DFT results

## MoV$_2$Ti$_2$ (space group C2/m)
DFT-r2SCAN results
elastic shear modulus: 42.2 GPa
Young's modulus: 114 GPa
lateral contraction ratio ν: 0.35
crystal density: 6.39 g/cm^3
bulk modulus under hydrostatic loading: 128 GPa
universal elastic anisotropy (A$_U$): 1.8

## LaScPd2Zn2 (space group P-3m1)
DFT-r2SCAN results
unscreened Drude plasma energy: 4.36 eV
lowest unscreened intraband plasma energy over electric-field directions: 3.50 eV
lowest bulk plasmon energy: 11.66 eV
plasmonic quality factor −ε$_1$/ε$_2$ at 633 nm: 0.64
percentage of solar radiation absorbed by an opaque slab: 36 %
VLT (10 nm film): 41 %

## Cu$_2$GdPrO$_2$Se$_2$ (space group P4mm)
DFT-r2SCAN results
net magnetic moment excluding Pr 4f moments: 0.00 μB per formula unit

## AgCa$_2$ (space group P$\bar{6}$2m)
DFT-r2SCAN results
Ca–Ag nearest-neighbor distance: 3.10 Å

## C13H10N2O8 (space group P-1)
r2SCAN+rVV10 results
mean atoms-in-molecules (AIM) basin volume for C: 8.3 Å³
mean atoms-in-molecules (AIM) basin volume for H: 3.4 Å³
mean atoms-in-molecules (AIM) basin volume for O: 16.4 Å³
mean atoms-in-molecules (AIM) basin volume for N: 14.2 Å³

## Ac2NSBr (space group #12)
r2SCAN+rVV10 results
mean atoms-in-molecules (AIM) basin volume for Ac: 25.4 Å³
mean atoms-in-molecules (AIM) basin volume for N: 19.9 Å³
mean atoms-in-molecules (AIM) basin volume for S: 30.8 Å³
mean atoms-in-molecules (AIM) basin volume for Br: 39.0 Å³

## potassium lutetium diphosphate (KLuP$_2$O$_7$) (space group P2$_1$/c)
DFT-r2SCAN results
m$_e$*: 0.54 m_e

## Ag$_3$BaF$_{12}$ (space group R$\bar{3}$c)
DFT-r2SCAN results
cell volume per atom: 14.5 Å³ per atom